Computed values

## Ta$_2$CrO$_7$ (space group I$\bar{4}$m2, tetragonal), double counting: following, bands: r2scan, kelvin: 600
r²SCAN+DMFT at 600 K, paramagnetic results
band gap of the paramagnetic state from DMFT: 0.0 eV
long-time local moment from DMFT: 2.00 Bohr magnetons
instantaneous local moment from dynamical mean-field theory: 2.36 Bohr magnetons

## BeMn$_6$Nb$_6$Si$_3$As$_2$ (space group P3, trigonal), double counting: fixed, bands: r2scan, kelvin: 600
r²SCAN+DMFT at 600 K with a fixed double counting, paramagnetic results
band gap of the paramagnetic state from DMFT: 0.0 eV
maximum persistent local magnetic moment along one axis in the paramagnetic state (DMFT): 0.96 Bohr magnetons
maximum root-mean-square z component of the instantaneous local moment in DMFT: 2.23 Bohr magnetons

## Pd$_4$Ni$_2$Te (space group P4/mmm, tetragonal), double counting: fixed, bands: pbesol, kelvin: 600
PBEsol+DMFT at 600 K with a fixed double counting, paramagnetic results
band gap of the paramagnetic state from DMFT: 0.0 eV
DMFT mass enhancement 1/Z: 2.90
DMFT Sommerfeld coefficient per mole of formula units: 46.2 mJ/(mol K²)
maximum persistent local magnetic moment along one axis in the paramagnetic state (DMFT): 0.70 Bohr magnetons
maximum root-mean-square z component of the instantaneous local moment in DMFT: 1.05 Bohr magnetons

## YCr2Si2 (space group I4/mmm), j: 0.8, double counting: fixed, bands: r2scan, kelvin: 600
r²SCAN+DMFT at 600 K with J = 0.8 eV and a fixed double counting, paramagnetic results
band gap of the paramagnetic state from DMFT: 0.0 eV
maximum persistent local magnetic moment along one axis in the paramagnetic state (DMFT): 2.74 Bohr magnetons
maximum root-mean-square z component of the instantaneous local moment in DMFT: 3.24 Bohr magnetons

## AlMn$_3$Ti$_2$ (space group P6$_3$/mmc, hexagonal), double counting: fixed, bands: r2scan, kelvin: 600
r²SCAN+DMFT at 600 K with a fixed double counting, paramagnetic results
band gap of the paramagnetic state from DMFT: 0.0 eV
DMFT mass enhancement 1/Z: 1.50
maximum persistent local magnetic moment along one axis in the paramagnetic state (DMFT): 0.48 Bohr magnetons
maximum root-mean-square z component of the instantaneous local moment in DMFT: 2.09 Bohr magnetons

## Al$_2$Co$_6$Y$_3$ (space group Im$\bar{3}$m, cubic), double counting: fixed, bands: r2scan, kelvin: 600
r²SCAN+DMFT at 600 K with a fixed double counting, paramagnetic results
band gap of the paramagnetic state from DMFT: 0.0 eV
maximum persistent local magnetic moment along one axis in the paramagnetic state (DMFT): 0.35 Bohr magnetons
maximum root-mean-square z component of the instantaneous local moment in DMFT: 1.44 Bohr magnetons

## Sc2Mn3Co (space group P63/mmc), double counting: fixed, bands: pbesol, kelvin: 600
PBEsol+DMFT at 600 K with a fixed double counting, paramagnetic results
band gap of the paramagnetic state from DMFT: 0.0 eV
DMFT mass enhancement 1/Z: 1.45
DMFT Sommerfeld coefficient per mole of formula units: 17.8 mJ/(mol K²)
maximum persistent local magnetic moment along one axis in the paramagnetic state (DMFT): 0.46 Bohr magnetons
maximum root-mean-square z component of the instantaneous local moment in DMFT: 2.07 Bohr magnetons

## SnFe$_2$Zr$_2$ (space group P4/mbm, tetragonal), double counting: fixed, bands: r2scan, kelvin: 600
r²SCAN+DMFT at 600 K with a fixed double counting, paramagnetic results
band gap of the paramagnetic state from DMFT: 0.0 eV

## L12 Fe$_3$Ge, double counting: fixed, kelvin: 600
r²SCAN+DMFT at 600 K with a fixed double counting, paramagnetic results
band gap of the paramagnetic state from DMFT: 0.0 eV
maximum persistent local magnetic moment along one axis in the paramagnetic state (DMFT): 1.67 Bohr magnetons
maximum root-mean-square z component of the instantaneous local moment in DMFT: 2.27 Bohr magnetons

## Cu$_4$Ni$_6$LaCa (space group P6/mmm, hexagonal), double counting: fixed, kelvin: 600
PBEsol+DMFT at 600 K with a fixed double counting, paramagnetic results
band gap of the paramagnetic state from DMFT: 0.0 eV
DMFT mass enhancement 1/Z: 1.50
DMFT Sommerfeld coefficient per mole of formula units: 25.9 mJ/(mol K²)
maximum persistent local magnetic moment along one axis in the paramagnetic state (DMFT): 0.10 Bohr magnetons
maximum root-mean-square z component of the instantaneous local moment in DMFT: 0.98 Bohr magnetons

## Ru$_2$MnV (space group Fm$\bar{3}$m, cubic), double counting: fixed, bands: r2scan, kelvin: 600
r²SCAN+DMFT at 600 K with a fixed double counting, paramagnetic results
band gap of the paramagnetic state from DMFT: 0.0 eV
long-time local moment from DMFT: 3.38 Bohr magnetons
instantaneous local moment from dynamical mean-field theory: 3.6 Bohr magnetons

## Pd$_4$NiCoSi$_3$ (space group Amm2, orthorhombic), double counting: fixed, bands: pbesol, kelvin: 600
PBEsol+DMFT at 600 K with a fixed double counting, paramagnetic results
band gap of the paramagnetic state from DMFT: 0.0 eV
DMFT mass enhancement 1/Z: 2.13
DMFT Sommerfeld coefficient per mole of formula units: 33.0 mJ/(mol K²)
maximum persistent local magnetic moment along one axis in the paramagnetic state (DMFT): 0.93 Bohr magnetons
maximum root-mean-square z component of the instantaneous local moment in DMFT: 1.57 Bohr magnetons

## FeMo$_2$B$_2$ (space group P4/mbm, tetragonal), double counting: fixed, bands: r2scan, kelvin: 600
r²SCAN+DMFT at 600 K with a fixed double counting, paramagnetic results
band gap of the paramagnetic state from DMFT: 0.0 eV
maximum persistent local magnetic moment along one axis in the paramagnetic state (DMFT): 1.52 Bohr magnetons
maximum root-mean-square z component of the instantaneous local moment in DMFT: 2.16 Bohr magnetons

## Ga$_6$CrTi$_{11}$ (space group P$\bar{3}$1m, trigonal)
PBEsol+DMFT at 600 K with a fixed double counting, paramagnetic results
band gap of the paramagnetic state from DMFT: 0.0 eV
DMFT mass enhancement 1/Z: 1.35
DMFT Sommerfeld coefficient per mole of formula units: 78.0 mJ/(mol K²)
instantaneous local moment from dynamical mean-field theory: 2.08 Bohr magnetons
long-time local moment from DMFT: 0.69 Bohr magnetons

## Fe$_2$TcP (space group I$\bar{4}$, tetragonal), double counting: fixed, bands: pbesol, kelvin: 600
PBEsol+DMFT at 600 K with no U on the anions and a fixed double counting, paramagnetic results
band gap of the paramagnetic state from DMFT: 0.0 eV
DMFT mass enhancement 1/Z: 2.40
DMFT Sommerfeld coefficient per mole of formula units: 33.7 mJ/(mol K²)
maximum persistent local magnetic moment along one axis in the paramagnetic state (DMFT): 1.12 Bohr magnetons
maximum root-mean-square z component of the instantaneous local moment in DMFT: 2.01 Bohr magnetons

## Zn$_4$TcZr (space group F$\bar{4}$3m, cubic)
PBEsol+DMFT at 600 K with a fixed double counting, paramagnetic results
band gap of the paramagnetic state from DMFT: 0.0 eV
DMFT mass enhancement 1/Z: 1.10
DMFT Sommerfeld coefficient per mole of formula units: 9.1 mJ/(mol K²)
maximum root-mean-square z component of the instantaneous local moment in DMFT: 1.69 Bohr magnetons
maximum persistent local magnetic moment along one axis in the paramagnetic state (DMFT): 0.15 Bohr magnetons

## VO (space group Pmmn, orthorhombic), double counting: following, kelvin: 600
PBEsol+DMFT at 600 K, paramagnetic results
band gap of the paramagnetic state from DMFT: 2.3 eV
maximum persistent local magnetic moment along one axis in the paramagnetic state (DMFT): 2.90 Bohr magnetons
maximum root-mean-square z component of the instantaneous local moment in DMFT: 2.94 Bohr magnetons

## Sr7LaHf2V6O24 (space group R-3m), double counting: following, bands: r2scan, kelvin: 600
r²SCAN+DMFT at 600 K, paramagnetic results
band gap of the paramagnetic state from DMFT: 0.0 eV
maximum persistent local magnetic moment along one axis in the paramagnetic state (DMFT): 0.74 Bohr magnetons
maximum root-mean-square z component of the instantaneous local moment in DMFT: 1.61 Bohr magnetons

## PdCoGe (space group Pnma, orthorhombic), double counting: fixed, bands: pbesol, kelvin: 600
PBEsol+DMFT at 600 K with a fixed double counting, paramagnetic results
band gap of the paramagnetic state from DMFT: 0.0 eV
DMFT mass enhancement 1/Z: 1.52
DMFT Sommerfeld coefficient per mole of formula units: 9.8 mJ/(mol K²)
maximum persistent local magnetic moment along one axis in the paramagnetic state (DMFT): 0.33 Bohr magnetons
maximum root-mean-square z component of the instantaneous local moment in DMFT: 1.41 Bohr magnetons

## CdCo$_4$Zr (space group F$\bar{4}$3m, cubic), double counting: fixed, bands: pbesol, kelvin: 600
PBEsol+DMFT at 600 K with a fixed double counting, paramagnetic results
band gap of the paramagnetic state from DMFT: 0.0 eV
DMFT mass enhancement 1/Z: 1.78
DMFT Sommerfeld coefficient per mole of formula units: 49.1 mJ/(mol K²)
maximum persistent local magnetic moment along one axis in the paramagnetic state (DMFT): 0.49 Bohr magnetons
maximum root-mean-square z component of the instantaneous local moment in DMFT: 1.51 Bohr magnetons

## CrV$_8$Hf$_3$ (space group P3m1, trigonal)
r²SCAN+DMFT at 600 K with a fixed double counting, paramagnetic results
band gap of the paramagnetic state from DMFT: 0.0 eV
DMFT mass enhancement 1/Z: 1.21
instantaneous local moment from dynamical mean-field theory: 2.03 Bohr magnetons
long-time local moment from DMFT: 0.47 Bohr magnetons

## Ga$_2$NiV$_4$Ti (space group P$\bar{4}$m2, tetragonal), double counting: fixed, bands: pbesol, kelvin: 600
PBEsol+DMFT at 600 K with a fixed double counting, paramagnetic results
band gap of the paramagnetic state from DMFT: 0.0 eV
DMFT mass enhancement 1/Z: 1.31
DMFT Sommerfeld coefficient per mole of formula units: 26.2 mJ/(mol K²)
maximum persistent local magnetic moment along one axis in the paramagnetic state (DMFT): 0.31 Bohr magnetons
maximum root-mean-square z component of the instantaneous local moment in DMFT: 1.93 Bohr magnetons

## Au$_3$PdNi (space group Cm, monoclinic), double counting: fixed, bands: r2scan, kelvin: 600
r²SCAN+DMFT at 600 K with a fixed double counting, paramagnetic results
band gap of the paramagnetic state from DMFT: 0.0 eV
maximum persistent local magnetic moment along one axis in the paramagnetic state (DMFT): 0.40 Bohr magnetons
maximum root-mean-square z component of the instantaneous local moment in DMFT: 0.99 Bohr magnetons

## CrMn2SiC (space group No. 63), double counting: fixed, bands: r2scan, kelvin: 600
r²SCAN+DMFT at 600 K with a fixed double counting, paramagnetic results
band gap of the paramagnetic state from DMFT: 0.0 eV
maximum persistent local magnetic moment along one axis in the paramagnetic state (DMFT): 0.43 Bohr magnetons
maximum root-mean-square z component of the instantaneous local moment in DMFT: 1.96 Bohr magnetons

## Mn$_9$Si$_7$N$_{16}$ (space group P$\bar{4}$, tetragonal), double counting: fixed, bands: r2scan, kelvin: 600
r²SCAN+DMFT at 600 K with a fixed double counting, paramagnetic results
band gap of the paramagnetic state from DMFT: 0.0 eV
maximum persistent local magnetic moment along one axis in the paramagnetic state (DMFT): 4.51 Bohr magnetons
maximum root-mean-square z component of the instantaneous local moment in DMFT: 4.56 Bohr magnetons

## VCo3Be2 (space group Cmcm), double counting: fixed, bands: r2scan, kelvin: 600
r²SCAN+DMFT at 600 K with a fixed double counting, paramagnetic results
band gap of the paramagnetic state from DMFT: 0.0 eV
DMFT mass enhancement 1/Z: 1.30

## GaMn$_2$ScGe (space group I4mm, tetragonal), double counting: fixed, kelvin: 600
r²SCAN+DMFT at 600 K with a fixed double counting, paramagnetic results
band gap of the paramagnetic state from DMFT: 0.0 eV

## ZnNi$_8$Si$_2$ (space group Immm, orthorhombic)
PBEsol+DMFT at 600 K with a fixed double counting, paramagnetic results
band gap of the paramagnetic state from DMFT: 0.0 eV
DMFT mass enhancement 1/Z: 1.44
DMFT Sommerfeld coefficient per mole of formula units: 17.3 mJ/(mol K²)
maximum root-mean-square z component of the instantaneous local moment in DMFT: 0.99 Bohr magnetons
maximum persistent local magnetic moment along one axis in the paramagnetic state (DMFT): 0.11 Bohr magnetons

## Fe$_3$ZnN$_4$ (space group P$\bar{4}$3m, cubic), double counting: following, bands: pbesol, kelvin: 600
PBEsol+DMFT at 600 K, paramagnetic results
band gap of the paramagnetic state from DMFT: 0.0 eV
maximum persistent local magnetic moment along one axis in the paramagnetic state (DMFT): 3.90 Bohr magnetons
maximum root-mean-square z component of the instantaneous local moment in DMFT: 4.02 Bohr magnetons

## WFe4B2P (space group I4/mcm), u: 6.6, double counting: fixed, bands: pbesol, kelvin: 600
PBEsol+DMFT at 600 K with U = 6.6 eV, no U on the anions and a fixed double counting, paramagnetic results
band gap of the paramagnetic state from DMFT: 0.0 eV
DMFT mass enhancement 1/Z: 2.65
DMFT Sommerfeld coefficient per mole of formula units: 106.0 mJ/(mol K²)
maximum persistent local magnetic moment along one axis in the paramagnetic state (DMFT): 0.93 Bohr magnetons
maximum root-mean-square z component of the instantaneous local moment in DMFT: 1.94 Bohr magnetons

## PtCo$_3$ (space group P4/mmm, tetragonal)
r²SCAN+DMFT at 600 K with a fixed double counting, paramagnetic results
band gap of the paramagnetic state from DMFT: 0.0 eV
maximum persistent local magnetic moment along one axis in the paramagnetic state (DMFT): 0.81 Bohr magnetons

## MoV$_2$ScMgN$_5$ (space group P6$_3$mc, hexagonal), double counting: fixed, bands: r2scan, kelvin: 600
r²SCAN+DMFT at 600 K with a fixed double counting, paramagnetic results
band gap of the paramagnetic state from DMFT: 0.0 eV
DMFT mass enhancement 1/Z: 1.48
DMFT Sommerfeld coefficient per mole of formula units: 12.1 mJ/(mol K²)
maximum persistent local magnetic moment along one axis in the paramagnetic state (DMFT): 0.41 Bohr magnetons
maximum root-mean-square z component of the instantaneous local moment in DMFT: 1.76 Bohr magnetons